DFT results

Tm2Cu2Pb (Cmmm, orthorhombic) was studied in r2SCAN, where its G equals 34 GPa and its modulus of elasticity in tension equals 89 GPa.
Cs8Cu16AuV7Se32 (P1) was studied in r2SCAN+rVV10, where its ΔEf equals -0.77 eV atom⁻¹.
Within r2SCAN+rVV10, La5HgTe4 (I4/m, tetragonal) (remark: 89% if the elements aren't told apart) is found to have a proportion of the equilibrium particle surface occupied by the dominant facet type of 56 %.
Within r2SCAN+rVV10, Ga3Ru(NO2)4(NO3)16 (C2, monoclinic) is found to have a mass density of 2.55 g/cm3, an energy above the lowest-energy combination of other phases of 15 meV atom⁻¹ and a cohesion energy of 3.81 eV atom⁻¹.